DFT results

When SiClF3 adsorbed on Si/Ti-terminated Ti5Si3(0001) is calculated with detailed balance with unit sticking on r2SCAN+rVV10//rev-vdW-DF2 (remark: the same calculation in rev-vdW-DF2 missed its lab check on binding energies; run without spin, with rev-vdW-DF2's change with spin added; the program warned about an electronic state; some starts fell apart, so it may be short-lived), the desorption rate constant at 200 °C, log10(k/s⁻¹) is -3.5, the desorption rate constant at 300 °C, log10(k/s⁻¹) is 0.0 and the desorption rate constant at 400 °C, log10(k/s⁻¹) is 2.5.
We ran detailed balance with unit sticking on RPBE//rev-vdW-DF2 on atomic Cl adsorbed on N-terminated ε-TaN(10-11) (remark: the same calculation in rev-vdW-DF2 missed its lab check on binding energies) and found that its desorption rate constant at 200 °C, log10(k/s⁻¹) is -30.6, its desorption rate constant at 300 °C, log10(k/s⁻¹) is -22.8 and its desorption rate constant at 400 °C, log10(k/s⁻¹) is -17.3.
We ran detailed balance with unit sticking on rev-vdW-DF2 on N2O adsorbed on Rh(111) (remark: this method missed its lab check on binding energies) and found that its desorption rate constant at 200 °C, log10(k/s⁻¹) is 10.1, its desorption rate constant at 300 °C, log10(k/s⁻¹) is 11.2 and its desorption rate constant at 400 °C, log10(k/s⁻¹) is 11.9.
We ran detailed balance with unit sticking on rev-vdW-DF2 on CH3CH2C(O)CHCHCCH* on Mo(110) (remark: this method missed its lab check on binding energies) and found that its desorption rate constant at 200 °C, log10(k/s⁻¹) is -45.5, its desorption rate constant at 300 °C, log10(k/s⁻¹) is -33.9 and its desorption rate constant at 400 °C, log10(k/s⁻¹) is -25.8.
When NiCp2 adsorbed on Ni-terminated δ-Ni2Si(100) (axes b < a < c) is calculated with detailed balance with unit sticking on optB88-vdW//rev-vdW-DF2 (remark: the same calculation in rev-vdW-DF2 missed its lab check on binding energies), the desorption rate constant at 200 °C, log10(k/s⁻¹) is 0.7, the desorption rate constant at 300 °C, log10(k/s⁻¹) is 3.7 and the desorption rate constant at 400 °C, log10(k/s⁻¹) is 5.7.
When AlHCl2 adsorbed on Ru(0001) is calculated with detailed balance with unit sticking on rev-vdW-DF2 (remark: this method missed its lab check on binding energies), the desorption rate constant at 200 °C, log10(k/s⁻¹) is -13.8, the desorption rate constant at 300 °C, log10(k/s⁻¹) is -8.5 and the desorption rate constant at 400 °C, log10(k/s⁻¹) is -4.9.
We ran detailed balance with unit sticking on rev-vdW-DF2 on HfCl4/HfSi(210) (Si termination, lattice parameters b < c < a) (remark: this method missed its lab check on binding energies) and found that its desorption rate constant at 200 °C, log10(k/s⁻¹) is -10.3, its desorption rate constant at 300 °C, log10(k/s⁻¹) is -5.5 and its desorption rate constant at 400 °C, log10(k/s⁻¹) is -2.2.
We ran detailed balance with unit sticking on r2SCAN+rVV10//rev-vdW-DF2 on surface-bound Zn(C2H5)(hfacac) on Cu(111) (hfac: hexafluoroacetylacetonate) (remark: the same calculation in rev-vdW-DF2 missed its lab check on binding energies) and found that its desorption rate constant at 200 °C, log10(k/s⁻¹) is 1.3, its desorption rate constant at 300 °C, log10(k/s⁻¹) is 4.2 and its desorption rate constant at 400 °C, log10(k/s⁻¹) is 6.1.